## HfTiSb [I4/mmm]
DFT-r2SCAN results
ratio of the second-greatest to the greatest of the three principal plasma energies: 1
share of sunlight that a flat surface absorbs: 46 %
transmittance of daylight through a film 10 nm thick: 27 %
plasmonic quality −ε1/ε2 at 633 nm: 0.00
reflectance at 633 nm: 51 %
contrast of the reflectance between polarisations at 633 nm: 4 points